First-principles data

ZnS (space group R3m), on the lattice of ZnSe by HSE → calculated energy band gap 2.62 eV [experimental value: unstrained ZnS (zincblende, F-43m): band gap = 3.7 eV (300 K)]
L12 Fe3Ge, (001) in-plane biaxial strain of +2% by GGA-PBEsol → calculated energy band gap 0.00 eV
Hf2N4TiZr (space group No. 47) by GGA-PBEsol → calculated energy band gap 0.00 eV
AgLi2S2Se2Ta (space group No. 42) by GW (G0W0 from HSE06) → calculated energy band gap 2.87 eV